Calculated properties

compound & space group & system & observed & method & result \\
\hline
orthorhombic CCl4 (carbon tetrachloride) & Fdd2 & - & - & LDA & calculated smallest direct gap 4.152 eV \\
BaMn2In2 & I4/mmm & - & - & HSE06 & magnetization M 0.00 μ_B/atom \\
tetragonal Al4BiP3 & I-42m & - & - & PBEsol & CBM effective mass 0.24 m_0 \\
hexagonal AlC2GeMo4 & P-6m2 & -2.4% biaxial strain in the (10-10) plane & - & r2SCAN & average DOS within approximately ±0.2 eV of the Fermi level 0.524 states/eV per atom; strain energy per atom 19.24 meV/atom; average in-plane normal stress (+ tensile, − compressive) -9.942 GPa \\
SrAsH & R3m & +0.75% biaxial strain in the (0001) plane & - & HSE06 & calculated band-gap energy 1.37 eV \\
orthorhombic MnSeO4 (manganese selenate) & Cmcm & -1.5% biaxial strain in the (001) plane & - & r2SCAN & magnetization M 0.83 μ_B/atom \\
AgGaO2 & Pna21 & +1% biaxial strain in the (100) plane, other dimensions held & unstrained AgGaO2 (β, Pna21): band gap = 2.1 eV & PBEsol & calculated smallest direct gap 0.280 eV \\
cubic Hf3Rh intermetallic & Pm-3n & - & - & HSEsol & calculated band-gap energy 0.00 eV \\
monoclinic Y8CoAg2 intermetallic & C2/m & +1.5% uniaxial strain along [001], other dimensions held & - & PBEsol & average DOS within approximately ±0.4 eV of the Fermi level 0.991 states/eV per atom; strain energy per atom 1.559 meV/atom; uniaxial stress σ (positive in tension) 1.307 GPa \\
triple perovskite barium cobalt tantalate & - & - & - & HSE06 & largest atomic spin magnetic moment 2.738 Bohr magnetons \\
cubic Ti3Ru intermetallic & Fm-3m & at 10 GPa & - & SCAN & magnetization M 0.70 μ_B/atom \\
tetragonal thulium silver telluride (TmAgTe2) & P-421m & - & - & PBEsol & largest atomic spin magnetic moment 1.455 Bohr magnetons \\
Ag3AsO3 & R3c & +0.75% biaxial strain in the (0001) plane & - & r2SCAN & unit-cell parameter a 8.130 Å; c lattice constant 10.48 Å; density 7.417 g cm⁻³; average nearest-neighbor distance ⟨dNN⟩ 1.979 Å; shortest Ag nearest-neighbour distance 2.270 Å; distance from silver to the furthest atom in its first coordination sphere 2.545 Å \\
hexagonal iron magnesium germanide (FeMg6Ge2) & P-62m & - & - & MACE-MPA-0 (machine-learned potential) & average volume per atom 18.9 A^3/atom \\
tetragonal BaPdPb3 intermetallic & I4mm & - & - & r2SCAN & ΔEf -0.58 eV per atom \\
rhombohedral chromium selenide (Cr3Se4) & R-3 & - & Cr3Se4 (monoclinic, NiAs-related, C2/m): density = 5.818 g/cm³ (X-ray density, X-ray diffraction) & r2SCAN & density 5.902 g cm⁻³; average nearest-neighbor distance ⟨dNN⟩ 2.404 Å; unit-cell parameter a 9.300 Å; c lattice constant 10.63 Å; mean Cr-site bond distance (CN = 9) 2.465 Å \\